DFT results

| Crystal | System | Functional | Remark | Stable charge across the gap of β-Ga2O3 [e] |
|---|---|---|---|---|
| H interstitial near the interface of a-Al2O3 and the (-201) face of β-phase Ga2O3 | 4.7 Å from interface 1 in a-Al2O3, bonded to 1 O for q = +1 and to 2 Al for q = -1 | TASK | one site in one model; shallow levels aren't counted; its depth differs with its charge | 1 |